Calculated properties

DFT (PBEsol) predicts that the band of the antisymmetric N-C stretch of CH3 bonded to N (mixed with the rock of CH3 bonded to N; 3 modes per cell) at the reacting site after the step O-H* + Mo(NMe2)4 → O-Mo(NMe2)3* + HNMe2 on hydroxylated (101) face of α-cristobalite SiO<sub>2</sub> with 4.9 OH nm⁻² present as single silanols (lateral cell size 1.6 nm²) (remark: not checked against measurements; the product may have lower forms) has an IR band intensity per simulation cell (electric field along the surface normal) of 65 km/mol. DFT (PBEsol) gives the band of the rock of CH3 bonded to Sn (the lower in wavenumber of 2 such; 2 modes per cell) at the reacting site after the step O-SnMe3* + H2O → O-SnMe2(OH)* + CH4 (earlier: SnMe4 binds at O-H and loses Me as CH4) on amorphous InGaZnO<sub>4</sub> surface model (OH coverage = 6.9 nm⁻²) (lateral cell size 1.2 nm²) (remark: not checked against measurements; one small patch, and a learned potential made the glass; another conformer than in r2SCAN+rVV10; the product may have lower forms) an IR band intensity per simulation cell (electric field along the surface normal) of 0.8 km/mol. DFT (PBEsol) gives the band of the skeletal bend at CH bonded to two C and Hf (the 2nd highest in wavenumber of 3 such; 2 modes per cell) at the reacting site after the step Si-H* + Hf(MeCp)2Me(OMe) → Si-Hf(MeCp)2(OMe)* + CH4 on 2×1-reconstructed (100) face of silicon with one hydrogen atom chemisorbed on every dimer atom (lateral cell size 1.2 nm²) (remark: not checked against measurements; the product may have lower forms) an IR band intensity per simulation cell (electric field along the surface normal) of 0.1 km/mol. DFT (PBEsol) predicts that the band of the symmetric N-H stretch of hydrogen-bonded NH2 bonded to Si (4 modes per cell) at the reacting site before the step N-H* + Hf(NMe2)4 → N-Hf(NMe2)3* + HNMe2 on β-Si3N4(10-10) with 4.5 NH2 and 4.5 NH per nm² (1.3 nm² cell) (remark: not checked against measurements) has an IR band intensity per simulation cell (electric field along the surface normal) of 8.8 km/mol. rev-vdW-DF2 gives the band of the Si-N stretch of N bonded to two C, Hf and Si (mixed with the symmetric Si-C stretch of CH3 bonded to Si; symmetric N-C stretch of CH3 bonded to N; one mode per cell) at the reacting site after the step SiMe2(NMe2)2 → SiMe2(NMe2)* + NMe2* on pristine m-HfO<sub>2</sub>(-111) surface (lateral cell size 1.3 nm²) (remark: not checked against measurements; the product may have lower forms) an IR band intensity per simulation cell (electric field along the surface normal) of 1.3 km/mol.